| formula | space group | case | lab value | method | remark | result |
|---|---|---|---|---|---|---|
| ZrS2 | - | neutral S vacancy in a sheet, 36-atom cell | - | LDA | - | thickness between the outermost atoms 3.110 Å; avg. 1NN radial relaxation around the defect (+ outward, − inward) 0.385 Å; displacement d_max of the most displaced host atom 0.386 Å |
| FeB-type manganese monoboride | No. 62 | - | saturation moment per atom = 0.96 μB | LDA | - | magnetic moment per atom 0.8 μB/atom |
| Ba₃SrSi₈ | No. 12 | In-for-Si substitution (site 3 of 4), 1 of 24 replaced | - | GGA-PBEsol | - | density of states within about 0.4 eV of the Fermi energy 0.354 states/eV per atom |
| Hf₂CN | No. 166 | - | - | LDA | - | density of states within about 0.4 eV of the Fermi energy 0.221 states/eV per atom |
| Mn2Co2N | Cmmm | - | - | GGA-PBE | - | density of states within about 0.4 eV of the Fermi energy 0.759 states/eV per atom; spin polarization around the Fermi energy 16.83 %; maximum local spin moment 2.453 μ_B |
| Hf₂SSe₃ | No. 6 | sheet, 3 layers thick | - | r²SCAN+D3(BJ) | doubtful | ionization potential (IP) 6.0 eV |
| tin dioxide | No. 154 | (0001) surface plane, slab thickness = 10.4 Å | - | r²SCAN | - | E_surf 0.7 J/m² |
| OsO2 | P42/mnm | (001) surface, 6.4 Å film | - | PW91 | - | E_surf 2.1 J/m² |
| Cs₂NiO₂ | No. 139 | (110) surface plane, slab thickness = 9.2 Å | - | GGA-PBEsol | - | ionization potential (IP) 3.7 eV |
| B20 CoSi | P213 | neutral Co-on-Si antisite, 32-atom cell | - | GGA-PBEsol | doubtful: the moment doesn't fit the electron count, so bands are partly filled on this k-mesh | total spin magnetic moment of the cell 4.305 μ_B; maximum local spin moment 1.702 μ_B |
| CSi₃ | No. 156 | (112̄0) surface plane, slab thickness = 6.7 Å | - | r²SCAN | - | calculated direct gap E_g,dir 0.738 eV |
| ScAlN2 | P3m1 | C substituting for N (next to 3 Al and 1 Sc), 1 in 18 | - | LDA | doubtful | total spin magnetic moment of the cell 1 μ_B |
| SrMg₂CO | No. 156 | (112̄0) surface plane, slab thickness = 5.6 Å | - | MACE-MPA-0+D3(BJ) (machine-learned potential) | - | E_surf 1.2 J/m² |
| magnesium arsenide | No. 224 | - | - | rSCAN | - | conduction-band effective mass 0.12 mₑ |
| lithium metasilicate | No. 36 | (110) surface plane, slab thickness = 4.7 Å | - | PBEsol+D3 | - | electron affinity χ 1.6 eV |
| PtNiGeSi | No. 26 | (010) surface plane, slab thickness = 11.8 Å | - | GGA-PBE | doubtful: it includes the strain energy of another functional's geometry | E_surf 1.7 J/m² |